W₂C (ditungsten carbide) (P3̄1m), hydrogen trapped by the carbon vacancy, energetically preferred C site, 6 W in the coordination shell of H | DFT-r2SCAN (remark: rough, from a coarse k-mesh) | relaxation volume ΔV_rel -3.7 Å3
alpha-quartz silica, Re(Si), total magnetic moment 4 μB for q = -1 and 3 μB for q = -2, metastable configuration at q = -2 | DFT-HSE06 (remark: the spin is unsure; such values missed their lab check) | relaxation energy in charge state -1, from the equilibrium geometry of charge state -2 2.88 eV | relaxation energy in charge state -2, from the equilibrium geometry of charge state -1 1.23 eV
a-C:H (36 at.% H, C₉₆H₅₄), one Xe atom, lowest-energy site in one cell, centered 2.79 Å from the nearest atom of the pristine glass, shortest contact Xe–H 2.85 Å | rev-vdW-DF2 on r²SCAN+rVV10 geometries (remark: not checked against measurements; the glass is a bond-switching model) | insertion energy (from the gas phase, negative when bound) -0.32 eV
Al adatom on freestanding pristine h-BN monolayer, biaxially stretched by 2%, transition-state structure for through-plane migration across the sheet | r²SCAN+rVV10 | perpendicular distance from the mid-plane of the sheet 1.28 Å | Bader charge of Al 1.94 e | Al magnetic moment (Hirshfeld) 0.38 μ_B | M_tot 1 μ_B | shortest Al-N distance 1.89 Å | shortest Al-B distance 2.07 Å
tetragonal P42/nmc ZrO₂ with Ti substituting 9.38% of the cations, cell and ions relaxed to zero stress, single Zr₂₉Ti₃O₆₄ SQS cell | r²SCAN+rVV10 (remark: the cell is held, and may deform if free) | average Born effective charge of Ti 5.13 e | average Born effective charge of Zr 5.47 e | average Born effective charge of O -2.72 e
amorphous In-Ga-Zn oxide (In:Ga:Zn = 1:1:2), O atom (bonded to 2 In and 2 Zn; 3.68 Å from the defect) at interstitial H (charge +1; as a hydroxyl; nearest metals Zn at 2.3 Å, In at 2.6 Å, In at 2.8 Å, Ga at 2.8 Å and Zn at 3.3 Å) | DFT-r2SCAN (remark: not checked against measurements; a learned potential made the glass; without the cell's charged background, about 0.2 eV higher per unit of positive charge; with the core hole its sign may differ) | initial-state oxygen 1s core-electron binding energy minus its mean value in the film without defects 0.28 eV | initial-state contribution to the O 1s binding energy shift, referenced to the same atom with no defect present 0.04 eV
sphalerite-type AlN with Lu occupying 16.7% of the cation sublattice, cell and ions relaxed to zero stress, single Al₄₀Lu₈N₄₈ SQS cell | HSE06 on r²SCAN+rVV10 geometries (remark: this method missed its lab check) | calculated band gap (counting any defect levels) 4.20 eV
Os₂Lu (P6₃/mmc), geometry optimized at the r²SCAN level | r²SCAN with spin–orbit coupling | areal ballistic conductance for transport normal to the (0001) plane 0.751 ×10¹⁵ S/m² | areal ballistic conductance for transport normal to the (101̄0) plane 0.422 ×10¹⁵ S/m² | areal ballistic conductance for transport normal to the (112̄0) plane 0.427 ×10¹⁵ S/m² | areal ballistic conductance for transport normal to the (101̄1) plane 0.561 ×10¹⁵ S/m²
the reaction NH* → H* + N* on Mo(111) | optB88-vdW//rev-vdW-DF2 (remark: the same calculation in rev-vdW-DF2 missed its lab check) | activation energy from the adsorbed reactant 0.84 eV
Ni2B (I4/mcm) | DFT-HSE06 (remark: not checked against measurements; this method has a lower state, which isn't used) | areal ballistic conductance for transport normal to the (001) plane 1.07 ×10¹⁵ S/m² | areal ballistic conductance for transport normal to the (100) plane 0.835 ×10¹⁵ S/m² | areal ballistic conductance for transport normal to the (110) plane 0.896 ×10¹⁵ S/m² | areal ballistic conductance for transport normal to the (101) plane 1.03 ×10¹⁵ S/m² | areal ballistic conductance for transport normal to the (111) plane 1.02 ×10¹⁵ S/m² | mean ballistic G/A, averaged over all planes 0.969 ×10¹⁵ S/m²
wurtzite Al0.75Sc0.25N with Ga on 8.33% of the cation sites, (0001) film at -2% biaxial strain, one quasi-random Al32Sc12Ga4N48 cell | DFT (LDA) (remark: the same calculation in r2SCAN+rVV10 missed its lab check) | high-frequency dielectric constant perpendicular to the c axis 5.22 | extraordinary component of the high-frequency dielectric tensor, E ∥ c 5.46
the aqueous oxidation of the Si-H bond of Si(SiH3)3-H (a cluster model of silicon) by H2O2 with HF, 3 further explicit waters, etchant at 1 mol/L, its parts already together, one-step oxidation | PBE0-D3(BJ)/SMD//B3LYP-D4 (remark: this method missed its lab check; B3LYP-D4 and ωB97M-V disagree, so the saddle may be misplaced) | activation free energy at 25 °C (largest rise from the reactants or any earlier minimum) 129.9 kJ/mol | log10 of the Eyring rate constant per bond (s⁻¹) at 25 °C and 1 M preassociated etchant -10.0